DFT results

1. CdHg5O6 (space group P-1, triclinic): r2SCAN+D4 (remark: doubtful: it includes the strain energy of another functional's geometry) energy of mixing from HgO and CdO in the C2/c structure 17.92 meV/atom